[r2SCAN] Ru (space group P63/mmc), C-P pair (interstitial C and P on Ru's site), 96-site supercell, 1.74 Å apart, sharing no host neighbours, C beside 4 Ru: off-centre shift of phosphorus relative to its lattice site = 0.57 Å
[r2SCAN] cubic molybdenum (Mo) (space group Im-3m), H_i–P_Mo defect pair, separated by 4.21 Å, 1 host atom adjacent to both, 4 Mo around H, 108-site supercell: off-centre shift of phosphorus relative to its lattice site = 0.02 Å